Calculated properties

YNi4Ga (space group Cmmm) by r²SCAN -> heat of formation -0.47 eV atom⁻¹
Pb2TiTcO6 (space group Amm2) by r2SCAN+U -> volumetric mass density 8.66 g/cm3, E$_{hull}$ (compound itself excluded from the hull) 6 meV/atom